[r²SCAN ΔSCF] amorphous Ga₂O₃ (a-Ga₂O₃), O atom (neighbours Ga at 1.84 Å (which has 5 O), Ga at 1.93 Å (5 O), Ga at 1.94 Å (5 O)), defect-free, melt-quenched sample 5 (remark: not checked against measurements; a learned potential made the glass): O 1s core-level binding energy shift relative to the O average in the defect-free film = -0.67 eV
[PBEsol ΔSCF on HSE06 geometries] HfO₂/SiO₂/Si₀.₇₅Ge₀.₂₅(001) (channel strained to Si), O atom (bonded to 2 Si at 1.61 to 1.62 Å with an angle of 142°; 4.8 Å from the defect's centre; 1.1 Å into the amorphous SiO2 from the Si0.75Ge0.25/SiO2 interface at the channel's upper face) at a Si vacancy with added 3 H (charge +1; 2.9 Å into the Si0.75Ge0.25 from the Si0.75Ge0.25/SiO2 interface at the channel's upper face) in a stack (remark: atoms' shifts narrowly missed their lab check; one small model of the interface; the alloy is an ordered stand-in): E_B(O 1s, with defect) − E_B(O 1s, same atom without defect) = 0.02 eV, O 1s initial-state shift referenced to the same atom without the defect = 0.08 eV, core-hole screening contribution to the O 1s shift with respect to the same atom in the absence of the defect = -0.06 eV
[r²SCAN ΔSCF on HSE06 geometries] layer of (100)-oriented o-Hf₀.₅Zr₀.₅O₂ with an amorphous SiO₂ underlayer, O atom (bonded to 2 Hf at 2.12 to 2.19 Å and 2 Zr at 2.14 to 2.29 Å; 2.4 Å from the defect's centre; 5.1 Å into the orthorhombic Hf0.5Zr0.5O2 from the interface) at an O vacancy (charge 0; 5.9 Å into the orthorhombic Hf0.5Zr0.5O2 from the interface) in a stack (remark: atoms' shifts narrowly missed their lab check; one small model of the interface; the alloy is an ordered stand-in): O 1s core-level shift from the average line within undefected orthorhombic-phase Hf₀.₅Zr₀.₅O₂ = 0.25 eV
[r²SCAN ΔSCF on HSE06 geometries] amorphous SiO2 on amorphous InGaZnO4 (model 2), O atom (bonded to 1 H at 0.98 Å, 1 Si at 1.67 Å and 1 Zn at 2.13 Å; bonded to the added H; 0.1 Å into the amorphous InGaZnO4 from the interface) at an O vacancy with added H (charge +3; 0.6 Å into the amorphous InGaZnO4 from the interface) in a stack (remark: atoms' shifts narrowly missed their lab check; one small model of the interface; includes a wider rearrangement of the stack; atoms move off their sites; the passivant doesn't stay bonded at the defect): E_B − ⟨E_B⟩ for O 1s (average taken inside the amorphous InGaZnO₄ without the defect) = 3.56 eV
[r²SCAN ΔSCF on r²SCAN+rVV10 geometries] clean Si-Co-Si trilayer-terminated CoSi₂(111), O atom (in O3Ru; bonded to Ru, and to Si and Co of the surface) of reacted RuO4 (split into O3Ru (on Co and Si) and O (on Co and Si)), surface coverage 0.91 nm⁻² (remark: not checked against measurements; other products may be lower): O 1s BE shift (after adding the work function of the surface without adsorbates, reference: O attached to Ru in RuO₄ vapor) = -3.65 eV, O 1s BE shift, initial-state part (adsorbate-free surface WF added, reference: O bonded to Ru in gas-phase RuO₄) = -0.93 eV, O 1s BE shift due to final-state effects, referenced to O bound to Ru in RuO₄ vapor (WF of the adsorbate-free surface added to the BE) = -2.72 eV
[LAK ΔSCF on r²SCAN geometries] non-crystalline In-Ga oxide of metal composition In:Ga = 1:1, O atom (neighbours Ga at 1.83 Å (which has 4 O), Ga at 1.92 Å (4 O), Ga at 1.96 Å (3 O); 3.3 Å from the defect) at an O vacancy (charge 0; the missing O was bonded to 3 In and 1 Ga; nearest metals Ga at 1.6 Å, In at 2.1 Å, In at 2.6 Å, In at 2.6 Å and Ga at 3.6 Å) (remark: not checked against measurements; a learned potential made the glass): O 1s core-level binding energy shift relative to the O average in the defect-free film = 0.83 eV
[LAK ΔSCF on r²SCAN geometries] amorphous indium gallium zinc oxide with an atomic ratio of In:Ga:Zn = 3:1:1, O atom (neighbours Ga at 1.80 Å (which has 4 O), Ga at 1.82 Å (3 O); 3.84 Å from the defect) at an O vacancy holding one H (charge -1; as H on metal; the missing O was bonded to 2 In, 1 Ga and 1 Zn; nearest metals Zn at 2.0 Å, Ga at 2.1 Å, In at 2.3 Å, In at 2.5 Å and In at 3.2 Å) (remark: not checked against measurements; a learned potential made the glass; it may ionize in a larger cell; metals trap two of the electrons, and in HSE06 such forms are almost never as stable as charge +1; without the cell's charged background, about 0.2 eV higher per unit of positive charge): O 1s core-level binding energy shift relative to the O average in the defect-free film = -0.91 eV
[r²SCAN ΔSCF] non-crystalline In-Zn oxide of metal composition In:Zn = 1:2, O atom (neighbours Zn at 1.98 Å (which has 4 O), Zn at 1.99 Å (4 O), Zn at 2.00 Å (4 O), In at 2.08 Å (5 O); 2.38 Å from the defect) at an O vacancy (charge +2; the missing O was bonded to 2 In and 2 Zn; nearest metals In at 2.4 Å, Zn at 2.5 Å, Zn at 2.7 Å, In at 2.8 Å and Zn at 2.9 Å) (remark: not checked against measurements; a learned potential made the glass; includes a lasting rearrangement of the glass; without the cell's charged background, about 0.2 eV higher per unit of positive charge): O 1s core-level binding energy shift relative to the O average in the defect-free film = 0.15 eV
[LAK ΔSCF on r²SCAN geometries] amorphous indium gallium zinc oxide with an atomic ratio of In:Ga:Zn = 3:1:2, O atom (of a hydroxyl; neighbours Zn at 2.07 Å (which has 4 O), Zn at 2.07 Å (4 O), In at 2.26 Å (6 O); H at 0.967 Å; 0.97 Å from the defect) at an O vacancy holding two H (charge +2; as one H on metal and a hydroxyl; the missing O was bonded to 4 In; nearest metals In at 2.1 Å, In at 2.3 Å, In at 2.3 Å, In at 2.6 Å and Ga at 3.5 Å) (remark: a learned potential made the glass; without the cell's charged background, about 0.2 eV higher per unit of positive charge): O 1s core-level binding energy shift relative to the O average in the defect-free film = 2.06 eV
[HSE06 ΔSCF on r²SCAN geometries] amorphous In-Ga oxide (In:Ga = 1:5), O atom (of a hydroxyl; neighbours Ga at 2.02 Å (which has 5 O), Ga at 2.15 Å (5 O), In at 2.32 Å (6 O); H at 0.991 Å; 0.99 Å from the defect) at interstitial H (charge +1; as a hydroxyl; nearest metals Ga at 2.5 Å, Ga at 2.6 Å, In at 2.8 Å, Ga at 2.8 Å and Ga at 2.8 Å) (remark: a learned potential made the glass; includes a lasting rearrangement of the glass; without the cell's charged background, about 0.2 eV higher per unit of positive charge): O 1s core-level binding energy shift relative to the O average in the defect-free film = 1.34 eV
[r²SCAN ΔSCF on r²SCAN+rVV10 geometries] NH/TiN(111) (1 ML, bulk-continuation N sites), O atom (in HO2; bonded to O, and to Ti of the surface) of reacted O3 (split into HO2 (with H from the slab, on Ti) and O (on Ti)), surface coverage 1.08 nm⁻² (remark: not checked against measurements; an idealized termination; other products may be lower): core-level O 1s binding-energy shift (relative to O bonded to 2 O in gaseous O3, after adding the adsorbate-free surface's work function) = -13.89 eV, initial-state part of the O 1s shift (relative to O bonded to 2 O in gaseous O3, after adding the adsorbate-free surface's work function) = -9.93 eV, final-state (screening) part of the O 1s shift (relative to O bonded to 2 O in gaseous O3, after adding the adsorbate-free surface's work function) = -3.96 eV
[r²SCAN ΔSCF on HSE06 geometries] monoclinic HfO₂(001) slab supported on non-crystalline SiO₂, O atom (bonded to 4 Hf at 2.14 to 2.27 Å; 2.4 Å from the defect's centre; 5.1 Å into the monoclinic HfO2 from the interface) at an O vacancy (charge 0; 5.9 Å into the monoclinic HfO2 from the interface) in a stack (remark: atoms' shifts narrowly missed their lab check; one small model of the interface): O 1s XPS chemical shift from the mean line inside the monoclinic HfO₂ layer of the defect-free stack = 0.37 eV
[PBEsol ΔSCF on r²SCAN geometries] amorphous ZrO2 between TiN(001) electrodes with 5.2 more O per nm², added O atom (bonded to 5 Ti at 2.10 to 2.22 Å; 2.3 Å into the electrode from the electrode's outer plane) at interstitial O (2.3 Å into the electrode from the electrode's outer plane) in a stack (remark: atoms' shifts narrowly missed their lab check; one small model of the interface; includes a wider rearrangement of the stack; atoms move off their sites; the shift's zero is unsure by a few tenths of an eV; includes this model's interface dipole): O 1s CLS vs. the mean BE 3–5.5 Å from the metal in defect-free a-ZrO₂ = 0.87 eV, initial-state part of the O 1s XPS chemical shift, measured from the mean line position 3–5.5 Å away from the metal in amorphous ZrO₂ with the defect absent = 1.52 eV, core-hole screening contribution to the O 1s binding energy shift, referenced to the average over sites 3–5.5 Å from the metal in defect-free a-ZrO₂ = -0.65 eV
[PBEsol ΔSCF on HSE06 geometries] amorphous Al₂O₃/amorphous In₃GaZn₂O₈ heterostructure, O atom (bonded to 1 W at 1.78 Å and 1 Zn at 2.15 Å with an angle of 102°; bonded to the added W; 6.3 Å into the amorphous In3GaZn2O8 from the other interface) at W on In's site with added H (charge +3; spin moment 1 μB; 7.0 Å into the amorphous In3GaZn2O8 from the interface) in a stack (remark: atoms' shifts narrowly missed their lab check; one small model of the interface; the mean of any spin-split line; includes a wider rearrangement of the stack): E_B(O 1s, with defect) − E_B(O 1s, same atom without defect) = 1.71 eV
[r²SCAN ΔSCF] amorphous Ga-Zn oxide (Ga:Zn = 5:1), O atom (neighbours Ga at 1.85 Å (which has 4 O), Ga at 1.89 Å (5 O), Ga at 2.06 Å (6 O)), defect-free, quenched sample 6 (remark: not checked against measurements; a learned potential made the glass): O 1s core-level binding energy shift relative to the O average in the defect-free film = -0.43 eV
[r²SCAN ΔSCF] non-crystalline Ga-Zn oxide of metal composition Ga:Zn = 1:5, O atom (of a hydroxyl; neighbours Ga at 1.85 Å (which has 4 O), Zn at 1.93 Å (4 O); H at 1.012 Å; 1.01 Å from the defect) at interstitial H (charge -1; as a hydroxyl; nearest metals Ga at 2.2 Å, Ga at 2.5 Å, Zn at 2.6 Å, Zn at 2.6 Å and Zn at 2.9 Å) (remark: a learned potential made the glass; it may ionize in a larger cell; metals trap two of the electrons, and in HSE06 such forms are almost never as stable as charge +1; without the cell's charged background, about 0.2 eV higher per unit of positive charge): O 1s core-level binding energy shift relative to the O average in the defect-free film = 1.11 eV
[LAK ΔSCF on r²SCAN geometries] non-crystalline Ga-Zn oxide of metal composition Ga:Zn = 1:1, O atom (neighbours Ga at 1.85 Å (which has 4 O), Ga at 1.94 Å (4 O), Ga at 2.00 Å (5 O), Zn at 2.13 Å (4 O); 3.28 Å from the defect) at an O vacancy (charge +2; the missing O was bonded to 2 Ga and 1 Zn; nearest metals Ga at 2.7 Å, Ga at 3.2 Å, Ga at 3.3 Å, Zn at 3.4 Å and Ga at 3.5 Å) (remark: not checked against measurements; a learned potential made the glass; includes a lasting rearrangement of the glass; without the cell's charged background, about 0.2 eV higher per unit of positive charge): O 1s core-level binding energy shift relative to the O average in the defect-free film = 0.99 eV
[HSE06 ΔSCF] amorphous Al₂O₃/amorphous InGaZnO₄ heterostructure, O atom (bonded to 2 Ga at 1.78 to 1.95 Å and 1 Al at 1.94 Å; 3.9 Å from the defect's centre; 0.8 Å into the amorphous InGaZnO4 from the interface) at an O vacancy with added 2 H (charge +2; 1.7 Å into the amorphous InGaZnO4 from the interface) in a stack (remark: atoms' shifts narrowly missed their lab check; one small model of the interface): E_B(O 1s, with defect) − E_B(O 1s, same atom without defect) = 1.01 eV
[HSE06 ΔSCF on r²SCAN geometries] alpha-SnO (P4/nmm), K on Sn's site next to a vacancy of O, charge +1, atom: O with 3 Sn at 2.13 to 2.18 Å and 1 K at 2.62 Å, 2.6 Å from the defect (remark: such values missed their lab check): O 1s BE shift vs. pristine crystal = -0.13 eV
[HSE06 ΔSCF on r²SCAN geometries] amorphous Ga-Zn oxide (Ga:Zn = 1:2), O atom (neighbours Ga at 1.93 Å (which has 4 O), Zn at 1.95 Å (4 O), Zn at 2.00 Å (4 O), Zn at 2.11 Å (5 O); 1.43 Å from the defect) at an O vacancy (charge +2; the missing O was bonded to 1 Ga and 3 Zn; nearest metals Ga at 1.8 Å, Zn at 2.2 Å, Zn at 2.3 Å, Zn at 2.3 Å and Zn at 3.1 Å) (remark: not checked against measurements; a learned potential made the glass; without the cell's charged background, about 0.2 eV higher per unit of positive charge): O 1s core-level binding energy shift relative to the O average in the defect-free film = 0.63 eV
[r²SCAN ΔSCF on r²SCAN+rVV10 geometries] Si0.5Ge0.5(100), with OH on each dimer's Si and H on its Ge, on alternate sides of the row, O atom (in CO; bonded to C) of reacted CO (inserted into a surface Ge-Si bond), coverage 0.82 per nm² (remark: not checked against measurements; one random arrangement of the alloy; other products may be lower; less sure, as electrons probably drifted into a level that the hole pulls down): O 1s core-level shift (CLS) from the line of O bound to C in gas-phase CO = -7.26 eV, O 1s BE shift due to final-state effects, referenced to O bound to C in CO vapor = -4.89 eV
[HSE06 ΔSCF on r²SCAN geometries] amorphous In2O3, O atom (of a hydroxyl; neighbours In at 2.34 Å (which has 6 O), In at 2.37 Å (6 O), In at 2.38 Å (5 O), In at 2.48 Å (6 O); H at 0.983 Å; 0.98 Å from the defect) at interstitial H (charge -1; as a hydroxyl; nearest metals In at 2.4 Å, In at 2.6 Å, In at 2.6 Å, In at 2.9 Å and In at 2.9 Å) (remark: a learned potential made the glass; it may ionize in a larger cell; metals trap two of the electrons, and in HSE06 such forms are almost never as stable as charge +1; includes a lasting rearrangement of the glass; without the cell's charged background, about 0.2 eV higher per unit of positive charge): O 1s core-level binding energy shift relative to the O average in the defect-free film = 1.09 eV
[HSE06 ΔSCF on r²SCAN geometries] non-crystalline In-Ga oxide of metal composition In:Ga = 2:1, O atom (neighbours In at 2.04 Å (which has 5 O), In at 2.09 Å (6 O), In at 2.13 Å (5 O); 2.42 Å from the defect) at interstitial H (charge -1; as H on metal; nearest metals In at 1.8 Å, In at 2.0 Å, In at 3.0 Å, In at 3.4 Å and Ga at 3.5 Å) (remark: not checked against measurements; a learned potential made the glass; usually not the lowest form at this charge; includes a lasting rearrangement of the glass; without the cell's charged background, about 0.2 eV higher per unit of positive charge): O 1s core-level binding energy shift relative to the O average in the defect-free film = -0.47 eV
[r²SCAN ΔSCF] amorphous indium gallium zinc oxide with an atomic ratio of In:Ga:Zn = 4:1:1, O atom (of those within 4 Å) whose 1s level changes most at an O vacancy holding one H (charge +1) (remark: not checked against measurements; a learned potential made the glass; without the cell's charged background, about 0.2 eV higher per unit of positive charge; some sites include a lasting rearrangement of the glass): avg. ΔBE(O 1s) (21 sites, vs. mean O BE of the defect-free film) = 0.39 eV, lowest O 1s core-level shift among 21 sites, relative to the mean O 1s binding energy of the defect-free film = -0.48 eV, O 1s core-level shift (CLS) from the mean O 1s BE of the defect-free film, maximum across 21 sites = 1.20 eV, average O 1s binding energy of the 4 sites bonded to 2 In and 1 Ga minus the average for O in the defect-free film = 0.36 eV, O 1s core-level shift (CLS) averaged over the 3 sites with 3 In as bonded neighbours and referenced to the mean O binding energy in the defect-free film = -0.01 eV, average O 1s binding energy of the 3 sites bonded to 3 In and 1 Zn minus the average for O in the defect-free film = 0.43 eV